At the RPBE//rev-vdW-DF2 level, the reaction Ru(acac)2(CO)2* → Ru(acac)(CO)2* + acac* on Ru(10-15) precovered with 1.2 acac per nm² (1.69 nm² cell, acac: acetylacetonate) (remark: the clean surface was searched harder than the layer; DFT didn't follow the whole path; it binds differently on the clean surface; the clean surface's value is doubtful; the top lies below the separated reactants or products) shows an energy of the transition state less that on the clean surface, both relative to the gas of 1.14 eV.